Simulation summary

## SrBi2SnS6 (R3, rhombohedral)
r2SCAN+rVV10 results
vibrational free energy (50 K): 29 meV/atom
vibrational free energy (100 K): 24 meV/atom
vibrational free energy (200 K): 2 meV/atom
vibrational free energy (298 K): -31 meV/atom
vibrational free energy (600 K): -175 meV/atom
vibrational free energy (1000 K): -424 meV/atom

## quadruple perovskite DyCu3Fe4O12 (Im-3)
r2SCAN+U results
vibrational free energy (50 K): 67 meV/atom
vibrational free energy (100 K): 66 meV/atom
vibrational free energy (200 K): 58 meV/atom
vibrational free energy (298 K): 43 meV/atom
vibrational free energy (600 K): -40 meV/atom
vibrational free energy (1000 K): -204 meV/atom

## MgCrVS4 (Imma, orthorhombic)
r2SCAN meta-GGA results
vibrational free energy (50 K): 45 meV/atom
vibrational free energy (100 K): 43 meV/atom
vibrational free energy (200 K): 31 meV/atom
vibrational free energy (298 K): 10 meV/atom
vibrational free energy (600 K): -96 meV/atom
vibrational free energy (1000 K): -295 meV/atom

## Y2CoPdO6 (P21/c)
r2SCAN+U results
vibrational free energy (50 K): 62 meV/atom
vibrational free energy (100 K): 61 meV/atom
vibrational free energy (200 K): 52 meV/atom
vibrational free energy (298 K): 36 meV/atom
vibrational free energy (600 K): -51 meV/atom
vibrational free energy (1000 K): -222 meV/atom

## NbAs (I4_1md, tetragonal)
r2SCAN meta-GGA results
vibrational free energy (50 K): 38 meV/atom
vibrational free energy (100 K): 36 meV/atom
vibrational free energy (200 K): 23 meV/atom
vibrational free energy (298 K): -1 meV/atom
vibrational free energy (600 K): -116 meV/atom
vibrational free energy (1000 K): -327 meV/atom

## Rb2CuTaSe4 (Fddd)
r2SCAN+rVV10 results
vibrational free energy (50 K): 21 meV/atom
vibrational free energy (100 K): 14 meV/atom
vibrational free energy (200 K): -15 meV/atom
vibrational free energy (298 K): -55 meV/atom
vibrational free energy (600 K): -222 meV/atom
vibrational free energy (1000 K): -502 meV/atom

## RbCd(NO2)3 (R3, rhombohedral)
r2SCAN meta-GGA results
vibrational free energy (50 K): 82 meV/atom
vibrational free energy (100 K): 78 meV/atom
vibrational free energy (200 K): 63 meV/atom
vibrational free energy (298 K): 39 meV/atom
vibrational free energy (600 K): -67 meV/atom
vibrational free energy (1000 K): -260 meV/atom

## MnAlIrO6 (P-31c, trigonal)
r2SCAN+U results
vibrational free energy (50 K): 77 meV/atom
vibrational free energy (100 K): 76 meV/atom
vibrational free energy (200 K): 71 meV/atom
vibrational free energy (298 K): 59 meV/atom
vibrational free energy (600 K): -11 meV/atom
vibrational free energy (1000 K): -158 meV/atom

## ordered Mg0.25Hg0.75Te (P-43m, cubic)
r2SCAN+rVV10 results
vibrational free energy (50 K): 16 meV/atom
vibrational free energy (100 K): 6 meV/atom
vibrational free energy (200 K): -30 meV/atom
vibrational free energy (298 K): -76 meV/atom
vibrational free energy (600 K): -264 meV/atom
vibrational free energy (1000 K): -572 meV/atom

## LaRuSi2 (P2_1/m, monoclinic)
r2SCAN meta-GGA results
vibrational free energy (50 K): 40 meV/atom
vibrational free energy (100 K): 38 meV/atom
vibrational free energy (200 K): 23 meV/atom
vibrational free energy (298 K): -1 meV/atom
vibrational free energy (600 K): -117 meV/atom
vibrational free energy (1000 K): -330 meV/atom

## PdAuF6 (P21/c)
r2SCAN+rVV10 results
vibrational free energy (50 K): 51 meV/atom
vibrational free energy (100 K): 48 meV/atom
vibrational free energy (200 K): 33 meV/atom
vibrational free energy (298 K): 10 meV/atom
vibrational free energy (600 K): -100 meV/atom
vibrational free energy (1000 K): -303 meV/atom

## Li8TaNb7O24 (R3, rhombohedral)
r2SCAN meta-GGA results
vibrational free energy (50 K): 70 meV/atom
vibrational free energy (100 K): 69 meV/atom
vibrational free energy (200 K): 61 meV/atom
vibrational free energy (298 K): 47 meV/atom
vibrational free energy (600 K): -32 meV/atom
vibrational free energy (1000 K): -193 meV/atom

## CaP3 (P-1, triclinic)
r2SCAN meta-GGA results
vibrational free energy (50 K): 47 meV/atom
vibrational free energy (100 K): 45 meV/atom
vibrational free energy (200 K): 32 meV/atom
vibrational free energy (298 K): 11 meV/atom
vibrational free energy (600 K): -96 meV/atom
vibrational free energy (1000 K): -295 meV/atom

## CaLa2PtO6 (P2_1/c, monoclinic)
r2SCAN meta-GGA results
vibrational free energy (50 K): 57 meV/atom
vibrational free energy (100 K): 55 meV/atom
vibrational free energy (200 K): 44 meV/atom
vibrational free energy (298 K): 24 meV/atom
vibrational free energy (600 K): -74 meV/atom
vibrational free energy (1000 K): -260 meV/atom

## FrClF4 (C2/c, monoclinic)
r2SCAN meta-GGA results
vibrational free energy (50 K): 38 meV/atom
vibrational free energy (100 K): 31 meV/atom
vibrational free energy (200 K): 7 meV/atom
vibrational free energy (298 K): -27 meV/atom
vibrational free energy (600 K): -171 meV/atom
vibrational free energy (1000 K): -420 meV/atom

## VF4 (P21/c)
r2SCAN+U+rVV10 results
vibrational free energy (50 K): 61 meV/atom
vibrational free energy (100 K): 59 meV/atom
vibrational free energy (200 K): 47 meV/atom
vibrational free energy (298 K): 28 meV/atom
vibrational free energy (600 K): -69 meV/atom
vibrational free energy (1000 K): -253 meV/atom